At the r²SCAN level, trigonal ScGaAl₂N₄ (P3m1) (ε_[0001] = -0.5%, uniaxial) shows a calculated band gap of 3.29 eV.
According to OFR2, cubic Sr₈RuIr₃ (Pm3̄m) has a calculated band gap of 0.00 eV.
According to HSE, rhombohedral Al₄BAs₅ (R3m) has a calculated band gap of 1.15 eV.
At the HSE level, trigonal InAl₂N₃ (P3m1) (ε_[0001] = +2%, uniaxial) shows a calculated band gap of 2.11 eV.
At the GGA-PBEsol level, β-CoAl ([110]–[001] shear strain: +2.4%) shows a calculated band gap of 0.00 eV. In experiments on unstrained CoAl (Pm-3m), the band gap is 0 eV (metallic, no gap).
At the HISS level, cubic HfNiRhIn (F4̄3m) shows a calculated band gap of 0.00 eV.
At the HSE level, hexagonal Na₃Sr₃AsSb₂ (P6̄2m) shows a calculated band gap of 1.61 eV.
At the DFT-LDA level, orthorhombic ordered Sn₀.₅Ge₂.₅C (Cmm2) shows a calculated band gap of 0.00 eV.
According to HSE, HfZrSe2Te2 (P3m1) (remark: doubtful) has a calculated band gap of 0.23 eV.
At the TPSSh level, monoclinic NaTlCdSe₂ (C2/m) shows a calculated band gap of 1.53 eV.
At the GW (G0W0 from HSE06) level, cubic Cs₂LiScCl₆ (Fm3̄m) shows a calculated band gap of 7.50 eV.
At the r²SCAN+D3(BJ) level, monoclinic Ta₂NbS₆ (Cm) shows a calculated band gap of 0.00 eV.
At the GGA-PBEsol level, tetragonal RuPt (P4/mmm) ([100]–[001] shear strain: +1.8%) shows a calculated band gap of 0.00 eV.
At the HSE level, tetragonal Rb₂CdBr₄ (I4/mmm) shows a calculated band gap of 3.59 eV.
According to GGA-PBEsol, tetragonal Na₂AgAsSe₄ (I4̄) (lattice parameters set to Na₂AgAsS₄ values) has a calculated band gap of 0.57 eV.
At the HSE level, trigonal Ta₃RuN₄ (P3̄m1) shows a calculated band gap of 0.00 eV.
According to r²SCAN, Cr2Ta2C3 (C2/m) has a calculated band gap of 0.00 eV.
At the DD-RSH-CAM level, ScTaO4 (I-4m2) (-0.75% uniaxial strain along [001]) shows a calculated band gap of 5.13 eV.
According to DD-r²SCANH, monoclinic Ba₂PbSnSe₃S (Pm) (ε_[001] = +1%, uniaxial) has a calculated band gap of 2.13 eV.
According to evGW@r²SCAN, monoclinic KRbMg₃GeP₄ (P2) has a calculated band gap of 2.33 eV.
According to HSE, brookite TiO₂ (Pbca) ([100]–[001] shear strain: +4.5%) has a calculated band gap of 3.92 eV. Experiment gives unstrained TiO2 (brookite, Pbca) a band gap of 3.12 eV.
At the vdW-DF-C09 level, orthorhombic Zn₄SSeTe₂ (Pmm2) shows a calculated band gap of 0.00 eV.
At the GW (G0W0 from PBE) level, ScGe2NbO6 (Amm2) shows a calculated band gap of 4.52 eV.
At the GGA-PBEsol level, orthorhombic MnPSe (Pmn2₁) shows a calculated band gap of 0.27 eV.
At the GGA-PBEsol level, Ba2PdCuSb2 (P-6m2) shows a calculated band gap of 0.00 eV.
At the DFT-LDA level, cubic AgIn₂AlF₆ (Fm3̄m) shows a calculated band gap of 2.71 eV.
According to GGA-PBEsol, orthorhombic TiRh₅ (Cmmm) (ε_[001] = -1%, uniaxial) has a calculated band gap of 0.00 eV.
According to TASK, monoclinic Sc₂CuAgSn₂S₆ (Cm) has a calculated band gap of 1.50 eV.
According to r²SCAN+D3(BJ), trigonal BaSbAs (P3m1) has a calculated band gap of 0.00 eV.
According to evGW0@r²SCAN, orthorhombic CaTiO₃ (Imma) (lattice parameters set to CaSnO₃ values) has a calculated band gap of 3.87 eV. In the lab, unstrained CaTiO3 (Pnma) shows a band gap of 3.4 eV.
According to rev-vdW-DF2, orthorhombic GaAl₃N₃P (Amm2) (at p = 15 GPa) has a calculated band gap of 0.00 eV.
At the HSE level, NiAs-type MgTe (P63/mmc) (+4.5% shear strain between [1-100] and [11-20]) shows a calculated band gap of 1.48 eV. In experiments on unstrained MgTe (phase not stated), the band gap is 3.5 eV (approximate).